DFT results

| crystal | system | method | remark | detachment energy of oxygen as a free atom, with the charge state staying at -1 [eV] | O detachment energy to a free atom (electron chemical potential at the Ge valence band top, positive if bound) [eV] | binding energy relative to an isolated O atom with the Fermi level at Ge midgap (positive = bound) [eV] | binding energy referenced to a single O atom in vacuum (n-type limit with E$_{F}$ at the Ge CBM, positive for exothermic binding) [eV] |
|---|---|---|---|---|---|---|---|
| dangling bond on a Ge atom back-bonded to three Ge atoms, with O added, near the interface between GeO$_{2}$ and Ge(001) | 1.4 Å into the Ge from interface 2 | HISS | one site in one model; the site was built around H, so may be tight; a lower structure may be missing; the passivant also bonds to other atoms; not checked against measurements | 4.61 | 4.25 | 4.61 | 4.61 |